Computed values

compound	symmetry	system	functional	remark	result
4H-SiC	#186	N_i–As_Si complex, in its lowest form at each charge	DD-r²SCAN	the pair may not be bound; not checked against measurements	(+/2+) thermodynamic transition level above the valence band edge 0.21 eV; pressure coefficient of the (+2/+1) charge transition level with respect to the valence band edge 3 meV/GPa; pressure coefficient of E_C − ε(+2/+1) 0 meV/GPa
corundum (Al2O3)	-	C_O–C_Al complex, in its lowest form at each charge	DD-r²SCAN	not checked against measurements	(3−/−) thermodynamic transition level above the valence band edge 6.89 eV; pressure coefficient of the (-1/-3) charge transition level with respect to the valence band edge 37 meV/GPa; pressure coefficient of E_C − ε(-1/-3) 13 meV/GPa
MgZn3Se4	P-43m	interstitial N, an ordered alloy	r²SCAN with HSE06 band edges	a lower state may be missing; the host's gap may be too narrow	(0/+) thermodynamic transition level above the valence band edge 0.77 eV; donor ionization energy (0/+) 1.87 eV; acceptor ionization energy (−/0) 1.81 eV; (−/0) thermodynamic transition level below the conduction band edge 0.82 eV
zincblende AlP	#216	point defect Pt_i	DD-RSH-CAM	a lower state may be missing; spin-orbit coupling matters here, and is left out; less sure for a partly filled d or f shell; this method missed its lab check	(0/+) thermodynamic transition level above the valence band edge 0.61 eV; donor ionization energy (0/+) 1.88 eV
tetragonal PbTiO3	P4mm	K on Ti's site	DD-RSH-CAM	-	(3−/−) thermodynamic transition level above the valence band edge 0.75 eV; (3−/−) thermodynamic transition level below the conduction band edge 3.11 eV
ordered ZnSe0.25S0.75	#215	point defect Ge_S, an ordered alloy	G0W0 from r²SCAN + r²SCAN relaxation energies	an unsure finite-size correction; the host's gap may be too narrow; not converged with the cell's size; not checked against measurements	(+/4+) thermodynamic transition level above the valence band edge 0.57 eV
monoclinic ZrO2	P21/c	interstitial N, net spin 1 μB at charge 0 and 0 μB at charge -1, in a metastable form at charge 0	HISS	one charge is never the lowest (negative U); this method missed its lab check	acceptor ionization energy (−/0) 3.08 eV; (−/0) thermodynamic transition level below the conduction band edge 3.05 eV
m-HfO2	-	Sr_Hf–Ba_Hf complex, in its lowest form at each charge	r2SCAN	the pair may not be bound; its two charges lie on unlike sites or axes; not checked against measurements	(4−/2−) thermodynamic transition level above the valence band edge 1.35 eV; pressure coefficient of the (-2/-4) charge transition level with respect to the valence band edge -27 meV/GPa; pressure coefficient of E_C − ε(-2/-4) 32 meV/GPa
MgAl2O4 spinel	#227	point defect Nb_Mg	r²SCAN with HSE06 band edges	less sure for a partly filled d or f shell; a charge may not be stable; the carriers may be the host's own; the host's gap may be too narrow	(2−/0) thermodynamic transition level above the valence band edge 7.17 eV; (2−/0) thermodynamic transition level below the conduction band edge 0.02 eV
additional nickel atom in an amorphous Si-rich SiN:H matrix with 13 atomic percent hydrogen	-	mean over cells' lowest sites	HSE06 on r²SCAN geometries	not checked against measurements; the glass is a bond-switching model	(+/2+) thermodynamic transition level above the valence band edge 0.05 eV; (0/+) thermodynamic transition level above the valence band edge 1.12 eV
MgO	-	Li_Mg–B_Mg complex, in its lowest form at each charge	HSEsol	not checked against measurements	acceptor ionization energy (−/0) 6.39 eV; pressure coefficient of the (0/-1) charge transition level with respect to the valence band edge 5 meV/GPa; pressure coefficient of E_C − ε(0/-1) 59 meV/GPa
β-Ga2O3	C2/m	In on Ga's site next to interstitial O, in its lowest form at each charge	DD-r²SCAN	the pair may not be bound; not checked against measurements	(2−/0) thermodynamic transition level above the valence band edge 3.76 eV; pressure coefficient of the (0/-2) charge transition level with respect to the valence band edge -2 meV/GPa; pressure coefficient of E_C − ε(0/-2) 47 meV/GPa
YAl3N4	#8	point defect B_i, an ordered alloy	DD-RSH-CAM	a lower state may be missing; a charge may not be stable; this method missed its lab check	(+/2+) thermodynamic transition level above the valence band edge 3.04 eV; (+/2+) thermodynamic transition level below the conduction band edge 1.22 eV
zirconium adatom on a free-standing trigonal-prismatic (2H) MoTe2 monolayer	-	-	r²SCAN+rVV10 + SOC	the same atoms are lower as another defect; such values missed their lab check	(+/2+) thermodynamic transition level above the valence band edge -0.15 eV; (+/2+) thermodynamic transition level below the conduction band edge 1.19 eV; position of the +2/+1 defect transition level relative to E_vac -5.09 eV; (0/+) thermodynamic transition level above the valence band edge 0.66 eV; donor ionization energy (0/+) 0.38 eV; position of the +1/0 defect transition level relative to E_vac -4.29 eV
cubic ZnS	-	point defect Au_Zn, net spin 2 μB at charge +1 and 1 μB at charge 0	DD-r²SCAN	-	(0/+) thermodynamic transition level above the valence band edge 0.45 eV; donor ionization energy (0/+) 3.49 eV
InAlP2	P-4m2	As on In's site	G0W0 from r²SCAN + r²SCAN relaxation energies	not converged with the cell's size; not checked against measurements	(+/2+) thermodynamic transition level above the valence band edge 0.78 eV; (0/+) thermodynamic transition level above the valence band edge 1.18 eV